Crystal & Space group & Case & Functional & O–Si separation averaged over 2 neighbours of the defect's oxygen atom (64-site supercell, single-k-point sampling) [angstrom] \\
\hline
diamond cubic Si & Fd-3m & Sb on Si's site next to interstitial O, charge +1, C1 but nearly Cs symmetry & HSE06 at r2SCAN's lattice & 1.607 \\